{"formula": "triclinic C7H6ClN3O4S2", "sg": "P1", "case": "(001) biaxial strain, ε = +1%", "xc": "r2SCAN+D3(BJ)", "remark": "doubtful: the k-points may have missed a band edge, or a crossing of bands", "electron effective mass [mₑ]": 4.51}
{"formula": "La2Sn2O7", "sg": "Fd-3m", "case": "-3% uniaxial strain along [001]", "xc": "WC", "electron effective mass [mₑ]": 0.32}
{"formula": "orthorhombic Ag2HgSiS2Se2", "sg": "Fmm2", "xc": "HSE06", "electron effective mass [mₑ]": 0.16}
{"formula": "trigonal CsGeO6I", "sg": "P312", "xc": "HSE06", "electron effective mass [mₑ]": 0.56}
{"formula": "monoclinic C2H6Hg", "sg": "P21/c", "xc": "r2SCAN+D3(BJ)-ATM", "electron effective mass [mₑ]": 0.80}
{"formula": "trigonal Sc2SnGeO5", "sg": "P3m1", "xc": "rev-vdW-DF2", "remark": "doubtful: the gap is so narrow that the bands may be inverted", "electron effective mass [mₑ]": 0.21}
{"formula": "monoclinic InGaAl8As4P6", "sg": "Pm", "case": "(001) biaxial strain, ε = -1.5%", "xc": "r2SCAN", "remark": "doubtful", "electron effective mass [mₑ]": 0.34}
{"formula": "orthorhombic NaIn2I3", "sg": "Immm", "xc": "LDA", "electron effective mass [mₑ]": 0.32}